{"formula": "boron at a Σ7 (321)[-111] symmetrical tilt grain boundary in body-centered cubic molybdenum", "case": "GB solute coverage = 1.08 atoms nm⁻²", "xc": "DFT-r2SCAN", "remark": "this method missed its lab check", "segregation energy at the most stable site, relative to the most stable site in bulk Mo (negative = bound) [eV]": -2.86}